With DFT-PBEsol, we obtain for B20 NiSi (P213) an electronic DOS in a window of about ±0.2 eV centered on the Fermi energy of 0.332 states/eV per atom.
With DFT (LDA), we obtain for a sheet of orthorhombic WTe2 (N = 2 layers) an electronic DOS in a window of about ±0.2 eV centered on the Fermi energy of 0.202 states/eV per atom.
Calculations on a (11-20) slab of rhombohedral PbGeCSi (R3m) (film 7.6 angstroms in thickness) with DFT (LDA) (remark: doubtful) yield an electronic DOS in a window of about ±0.2 eV centered on the Fermi energy of 0.157 states/eV per atom.
With DFT-PBEsol, we obtain for Fe3CoPdNi (Amm2) an electronic DOS in a window of about ±0.2 eV centered on the Fermi energy of 0.851 states/eV per atom, a near-E_F spin polarization of -42.76 % and a maximum local spin moment of 2.687 μB.